First-principles data

ωB97M-V//ωB97X-D3(BJ) run on ion-pair production in the gas phase (e + MoSCl3 → MoCl3⁺ + S⁻ + e) (remark: not checked against measurements) finished: 0 K thermochemical limit for the reaction = 10.74 eV
CCSD(T)//ωB97X-D3(BJ) run on the gas-phase dissociative ionization e⁻ + NiPr → CH3CHN⁺ (rearranged) + CH3 + 2 e⁻, parent molecule: isopropylnitrene (remark: not checked against measurements) finished: 0 K thermochemical limit for the reaction = 7.29 eV
B2GP-PLYP-D3(BJ)//ωB97X-D3(BJ) run on the gas-phase dissociative ionization e⁻ + ZrEtCl2 → ZrEtCl⁺ + Cl + 2 e⁻ (remark: not checked against measurements) finished: 0 K thermochemical limit for the reaction = 11.71 eV
PBE0-D3(BJ)//ωB97X-D3(BJ) run on ReO3⁻ + F dissociation channel of electron attachment to an isolated ReO3F molecule (remark: not checked against measurements) finished: 0 K thermochemical limit for the reaction = 1.99 eV